Compound  Space group  System  Functional  Remark  Result
GaB$_{2}$P$_{3}$  P3m1, no. 156  biaxially strained by +0.8% in the (0001) plane  r2SCAN  -  computed smallest valence-to-conduction band gap at the same k-point 1.466 eV
BiAgCd  P6$_{3}$mc, no. 186  -  r2SCAN  -  cell volume per atom 25.6 Å^3/atom
Pd$_{8}$Pt$_{2}$NbTa  C2/m, no. 12  +4.5% uniaxial strain parallel to [100]  CHGNet 0.3.0 (machine-learned potential)  without LO-TO splitting  highest phonon wavenumber at q = 0 (without LO–TO splitting) 154 cm⁻¹
CdPt$_{2}$Ca$_{2}$  C2/m, no. 12  -  HSE06  -  N(E) within ~0.4 eV of E$_{F}$ 0.334 states/eV per atom
Al$_{4}$PAsSb$_{2}$  Amm2, no. 38  -  HSE06  -  average electron effective mass 0.22 m₀
B$_{4}$Al$_{3}$NP$_{6}$  R3m, no. 160  -  HSE06  -  cell volume per atom 13.8 Å^3/atom
Al$_{2}$AsP  P-4m2, no. 115  -  PBEsol  -  maximum zone-centre vibrational frequency of the computational cell 413.6 cm⁻¹
ZnAgCu$_{2}$  P4/mmm, no. 123  in the unit cell of Pd$_{2}$AgZn  r2SCAN  without LO-TO splitting  highest phonon wavenumber at q = 0 (without LO–TO splitting) 164 cm⁻¹
SnGe2C  R3m  -  r2SCAN  -  a-axis lattice constant 3.781 angstrom; cell length c 18.76 angstrom; density ρ 5.919 g/cc; mean nearest-neighbour (NN) spacing 2.164 angstrom; minimum distance from Sn to its nearest neighbors 2.288 angstrom; maximum first-shell Sn–neighbour separation r$_{max}$ 2.288 angstrom
ScNaTe$_{2}$  P6$_{3}$/mmc, no. 194  -  r2SCAN  -  cell volume per atom 29.5 Å^3/atom
Cu$_{2}$PdFe  P4mm, no. 99  -1% uniaxial strain parallel to [100]  PBEsol+DMFT  -  maximum dynamically screened moment of a d shell in the paramagnetic state 2.598 μ_B; instantaneous d-shell moment (maximum over sites) 2.779 μ_B
ZnScAsO  R-3m, no. 166  -  PBEsol  -  single-crystal elastic constant C44 57.30 GPa; ν$_{VRH}$ 0.282; v$_{L}$ (polycrystal) 5.598 km/s; transverse sound velocity v$_{t}$ of the polycrystalline aggregate 3.085 km/s; Debye temperature (elastic) 412.6 K